Calculated properties

## GaP (001) (clean, 2x4 mixed-dimer reconstruction), neutral Si atom on Ga's site, surface supercell of 2.36 nm²
RPBE//r²SCAN+rVV10 results
remark: r2SCAN+rVV10 missed its lab check; the reference's carrier lies at the surface, so it depends on that one's depth
segregation energy from the sixth atomic layer to the top atomic layer, negative if favourable: -0.14 eV
segregation energy from the sixth atomic layer to the second atomic layer (a fourfold site next to one cation) (negative if favourable): -0.36 eV
segregation energy from the sixth atomic layer to the second atomic layer (a fourfold site next to two cations) (negative if favourable): -0.37 eV
segregation energy from the sixth atomic layer to the second atomic layer (a threefold site next to one cation) (negative if favourable): -0.15 eV
segregation energy from layer 6 to layer 4, negative if favorable: -0.34 eV

## Hf₀.₅Zr₀.₅O₂, polar orthorhombic phase (Pca21), biaxially strained (+2%) (101) film, single Hf₁₆Zr₁₆O₆₄ SQS, coherent polarization reversal by exchange of the polar and nonpolar spacer layers
DFT (r2SCAN) results
remark: not checked against measurements; another path to the same state is lower
ferroelectric switching barrier: 56.5 meV per formula unit

## clean Ni(111), ordered monolayer of the carboxylic acid C13H26O2 (R-COOH → RCOO* + ½ H2, R = dodecyl), coverage 5.5 molecules nm⁻², 2 per surface cell
optB88-vdW on rev-vdW-DF2 geometries results
remark: not checked against measurements; uncertain by about 0.2 μB
m_spin(coated FM slab) − m_spin(uncoated FM slab): 0.1 μB per molecule

## first saddle point on the reaction path for Zn–Se bond rupture by H₃PO₄ in water-solvated Zn(OH)(H₂O)₂-SeH (cluster model for ZnSe), 3 further explicit waters, etchant at 1 mol/L, a path on which the metal first binds the new group; at this point: Zn-O forms
B3LYP-D4/C-PCM results
d(Zn–Se) for the bond to the leaving group: 2.390 Å
magnitude of the imaginary frequency ν‡: 77 1/cm
r(Zn–O, forming): 2.586 Å
angle of the bond being formed to the leaving-group bond: 88 deg

## MoO₂F₂ adsorbed on CH₃-precovered Mo(110) with 7.1 CH₃ per nm², A = 1.12 nm²
rev-vdW-DF2 results
minimum Mo(ads)-Mo(surf) bond distance: 2.56 Å
minimum adsorbate–surface O–Mo distance: 2.06 Å
longest intra-adsorbate Mo-F bond length: 1.93 Å
longest intra-adsorbate Mo-O bond length: 2.08 Å

## hydroxylated α-Al₂O₃(0001) surface with 15.3 bridging OH groups per nm², band of the bend of OH bonded to two Al (mixed with the symmetric N-C stretch of CH3 bonded to N; rock of CH3 bonded to N; the higher in wavenumber of 2 such; one mode per cell) at the reacting site before the step O-H* + O-SiMe2(NMe2)* → (O)2SiMe2* + HNMe2 (earlier: SiMe2(NMe2)2 binds at O-H and loses NMe2 as HNMe2), simulation cell of 1.4 nm²
r²SCAN+rVV10 results
remark: such values missed their lab check in r2SCAN+rVV10
band position (harmonic approximation): 1011 1/cm

## amorphous indium-zinc oxide (1:5 In:Zn), O atom (bonded to 4 Zn; 3.90 Å from the defect) at an O vacancy (charge 0; the missing O was bonded to 1 In and 3 Zn; nearest metals Zn at 1.6 Å, Zn at 2.1 Å, Zn at 2.3 Å, In at 2.6 Å and Zn at 3.3 Å)
DFT (r2SCAN) results
remark: such values missed their lab check; a learned potential made the glass
oxygen-17 quadrupolar coupling C_Q: 1.29 MHz
electric field gradient asymmetry parameter: 0.34

## elementary step RhH(CO)₄* → Rh(CO)₄* + H* on CO-covered Rh(111) with 7.9 preadsorbed CO per nm², A = 1.01 nm²
harmonic transition-state theory on rev-vdW-DF2 results
remark: this method missed its lab check on clean surfaces' barriers; only an estimate, as no saddle converged; may be too fast, as any rise to the separated fragments isn't counted
log10 of the reactive sticking coefficient at 300 °C, neglecting site blocking by the layer: 0.0

## reaction [Ce(C₂O₄)(H₂O)₇]⁺ + C₂O₄²⁻ ⇌ [Ce(C₂O₄)₂(H₂O)₄]⁻ + 3 H₂O in aqueous solution, ligand, in any protonation state: oxalate
PBE0-D3(BJ)/SMD//B3LYP-D4 with no outer waters results
remark: the same calculation in ωB97M-V/SMD missed its lab check; the method's mean absolute error on like measurements is 10.0 log units
log10 K_assoc at T = 25 °C: 11.3

## cubic yttrium oxide, Ge_Y-Oᵢ pair, charge 0, spin 1/2, on the Y site with 6 O at a mean 2.28 Å, about C1 symmetry, nucleus: O with 3 Y at 2.17 to 2.44 Å and 1 O at 2.19 Å, part of the defect and with the most spin
hybrid DFT (HSE06) results
remark: this charge is never the stable one
PAW-sphere p spin population of the atom: 0.646 electrons

## gas-phase ion-pair formation e⁻ + Mo(C4H6)(CO)2 → Mo(CO)2⁻ + 1,3-C4H6⁺ + e⁻, ligand: butadiene
CCSD(T)//ωB97X-D3(BJ) results
remark: not checked against measurements
thermodynamic energy threshold E_thr at 0 K: 10.71 eV

## wurtzite aluminum nitride, Ga_Al-Ti_Al pair, charge 0, spin 1/2, about C1 symmetry, nucleus: N with 2 Al at 1.87 Å, 1 Ga at 1.93 Å and 1 Ti at 2.05 Å, 2.05 Å from the atom with the most spin
r²SCAN on HSE06 geometries results
CQ(¹⁴N): 1.02 MHz
Voronoi spin population of the atom: 0.025 electrons

## clean (101) facet of anatase-phase TiO₂, ordered monolayer of the phosphonic acid C6H6F9O3P (R-PO(OH)2 → RPO3H* + H*, R = 1H,1H,2H,2H-perfluorohexyl, H* on a surface anion), coverage 2.07 molecules nm⁻², 2 per surface cell
rev-vdW-DF2 results
remark: this kind of calculation missed its lab check; such changes were mostly too negative
work function shift ΔΦ on coating (vacuum-level step, excluding band bending): -0.15 eV

## the reaction SiBr3* → SiBr2* + Br* on Sc/Si-terminated ScSi(010) (axes c < a < b)
r²SCAN+rVV10//rev-vdW-DF2 results
remark: the same calculation in rev-vdW-DF2 missed its lab check; further bonds break past the saddle
activation energy from the adsorbed reactant: 0.04 eV

## GeSe glass, reaction Ge-Ge + CH3OH → Ge-OCH3 + H-Ge of one molecule with one Ge-Ge bond, search over bonds of this kind, lowest result
rev-vdW-DF2 on r²SCAN+rVV10 geometries results
remark: barely checked against measurements; a learned potential made the glass; probably about 0.2 eV too low, to judge by coupled cluster on molecules; a higher saddle may lie on the way
E(TS) − E(free molecule) − E(empty glass): 1.27 eV

## aqueous [Co(C2H3O2)2(H2O)4]⁺, octahedral, singlet, ligand bound by 2 carboxyl O; ligand, in any protonation state: acetate
ωB97M-V/SMD//B3LYP-D4 with no outer waters results
HOMO energy: -10.752 eV
energy of the lowest unoccupied molecular orbital (which may be diffuse): -0.648 eV
solvation energy ΔE_solv in implicit solvent: -316.0 kJ/mol
magnitude of the dipole moment with the center of mass as origin: 5.50 D

## TaN in P-62m, He migration by the interstitial mechanism, at the highest saddle for diffusion along [001], He next to 3 Ta and 3 N
DFT (r2SCAN) results
Bader charge on He: -0.11 e
QTAIM atomic basin volume of He: 3.3 Å³

## gas-phase insertion Pt(CH3)2(cod) + SiHCl → Pt(SiHClCH3)(CH3)(cod), cod: 1,5-cyclooctadiene
PW6B95-D3(BJ)//ωB97X-D3(BJ) results
remark: the same calculation in ωB97M-V missed its lab check on transition metals' reaction enthalpies
ΔHr(T = 298 K): -307.6 kJ/mol

## silicon vacancy close to the Si(001)/HfO₂ interface, HfO₂/Si(001) interface 1 at the upper face of the Si, 1.7 Å deep in Si, site with Si coordination number 4
hybrid DFT (HSE06) results
remark: one site in one model; one charge is only metastable; the defect moves or rebonds away from this site; includes a wider rearrangement of the stack; the carrier is trapped on other atoms nearby; not converged with the cell's size; this method missed its lab check; includes rebonding
mass-weighted structural difference between the equilibrium geometries in charge states 0 and -2: 22.9 amu^½ Å

## gaseous SbCl2(NHtBu)⁻, doublet, anion of: (tert-butylamido)dichloroantimony
ωB97X-D3(BJ) results
ZPE: 3.813 eV

## amorphous In-Ga-Zn oxide (In:Ga:Zn = 2:3:1), O atom (neighbours Ga at 1.85 Å (which has 4 O), Ga at 1.88 Å (5 O), In at 2.14 Å (5 O)), defect-free, quenched sample 2, rearranged to a lower form, 1 eV broadening, energy scale calibrated to ZnO's measured peak
r²SCAN with half a core hole results
remark: such values missed their lab check; a learned potential made the glass
leading-edge position of the O K-edge XAS at σ_abs = 0.25 Mb: 531.97 eV
normalized first moment of the O K-edge XAS spectrum over 528–548 eV: 539.30 eV
O K-edge XANES peak energy (peak 1 of 3): 534.0 eV
photon energy of O K-edge absorption peak 2 of 3: 539.6 eV
energy position of peak 3 of 3 in the O K-edge absorption spectrum: 546.5 eV

## aqueous silicon–hydrogen bond oxidation in the Si(SiH₃)₃–H cluster model of Si with H₂O₂ as the oxidizer, c(etchant) = 1 mol dm⁻³, one-step oxidation, no extra explicit water molecules
PBE0-D3(BJ)/SMD//B3LYP-D4 results
remark: this method missed its lab check
Gibbs free energy of the reactant complex relative to the separated reactants at 25 °C: 23.6 kJ/mol
ΔG(separated reactants → product complex) at 25 °C: -383.0 kJ/mol

## wurtzite gallium nitride, Mg_Ga-Mg_Ga pair, charge -1, spin 1/2, about Cs symmetry, nucleus: Mg with 4 N at 2.01 to 2.10 Å, part of the defect, 2.1 Å from the atom with the most spin
hybrid DFT (HSE06) results
remark: the isotropic part lacks core polarization
principal value of A(²⁵Mg) with the lowest magnitude: 1.56 MHz
magnesium-25 hyperfine interaction along the principal axis of second-strongest coupling: 5.86 MHz
²⁵Mg principal hyperfine coupling constant of largest magnitude: 5.99 MHz

## silicon oxycarbide (amorphous, 9 at% C, 0 at% H, model formula Si₄₂C₁₀O₆₄), reaction Si-C + HBr → Si-Br + H-C of one molecule with one Si-C bond, for a single site chosen for its low-energy transition state, bond length 1.88 Å, the Si under attack bound to 2 O and 2 C and the departing C to 4 Si, Si–C–Si angles to the bond 87°, 109° and 139°
rev-vdW-DF2 on r²SCAN+rVV10 geometries results
remark: not checked against measurements; the glass is a bond-switching model
relative energy ΔE of the reactant complex (free gas + empty glass = 0): -0.44 eV